Simulation summary

compound & symmetry & system & functional & remark & result \\
\hline
K1 Po2 Sc1 & P6$_{3}$/mmc & - & DFT (PBEsol) & - & lattice constant a 4.336 Å; lattice constant c 16.64 Å; density 6.152 g/cm³; mean distance to the nearest neighbour 3.140 Å \\
B2 N1 P1 & I$\bar{4}$2d & at 1.5 GPa & DFT (PBEsol) & without LO-TO splitting & top optical phonon 930 cm⁻¹ \\
ordered Rb$_{0.5}$Li$_{0.5}$HCl$_{2}$ & I422 & - & hybrid DFT (HSE06) & - & calculated band gap 6.02 eV \\
S4 Sn1 Zn2 & I$\bar{4}$2m & - & DFT (PBEsol) & - & energy of formation -0.61 eV per atom \\
Sc3Zr2TiCo6 & Cmmm & +1.2% biaxial strain in the (001) plane & PET-OMat-S (machine-learned potential) & - & lowest optical phonon at the zone centre (negative if imaginary) 95.60 cm⁻¹ \\
ordered Ge$_{0.25}$Si$_{0.75}$ & P3m1 & +1.2% biaxial strain in the (0001) plane & DFT (r2SCAN) & - & lattice constant a 3.912 Å; lattice constant c 6.371 Å; density 3.085 g/cm³; mean distance to the nearest neighbour 2.382 Å; shortest distance from Ge to its first shell of neighbours 2.402 Å; longest distance from Ge to its first shell of neighbours 2.419 Å \\
Al1 Ga1 Sr1 Te4 & P4/nbm & - & hybrid DFT (HSE06) & - & volume 33.4 Å³ per atom \\
RbNaIn2Br4 & P2/m & - & DFT (r2SCAN) & doubtful & hole mass (harmonic mean over directions) 1.395 m_e \\
Ge1 Hf2 & I4/mcm & +1% uniaxial strain along [110] & DFT-LDA & - & density of states within about 0.2 eV of the Fermi level 0.393 states/eV per atom; energy relative to the unstrained cell 1.237 meV/atom; uniaxial stress, positive in tension 2.176 GPa \\
Ag3 As1 S2 Te2 & C2 & - & DFT (PBEsol) & doubtful & hole mass (harmonic mean over directions) 0.239 m_e \\
Al2 Ir6 Zn3 Zr1 & Immm & +0.75% biaxial strain in the (100) plane & hybrid DFT (HSE06) & - & volume 14.2 Å³ per atom \\
ordered Sn$_{0.5}$Ge$_{0.25}$Si$_{0.25}$ & Pmm2 & -0.75% biaxial strain in the (001) plane & AM05 & - & volume 27.7 Å³ per atom \\
ordered InP$_{0.25}$As$_{0.25}$Sb$_{0.5}$ & R3m & at 1 GPa & GAM & - & volume 32.6 Å³ per atom \\
Al2PAs & P3m1 & -1.2% biaxial strain in the (0001) plane & PET-OMAD-S (machine-learned potential) & without LO-TO splitting & top optical phonon 421 cm⁻¹ \\
C1 Ge1 Nb1 Zr1 & P$\bar{6}$m2 & - & MACE-MPA-0 (machine-learned potential) & without LO-TO splitting & top optical phonon 508 cm⁻¹ \\
ordered Hg$_{0.8}$Zn$_{0.2}$S$_{0.4}$Te$_{0.6}$ & R3m & - & DFT (PBEsol) & - & energy of formation -0.19 eV per atom \\